First-principles data

Compound; Space group; Functional; Remark; Energy relative to the composition-weighted average of MoPt2 and MoPd2 in their Immm forms [meV/atom]
Mo4Pd5Pt3; C2; AM05; doubtful: it includes the strain energy of another functional's geometry; -16.64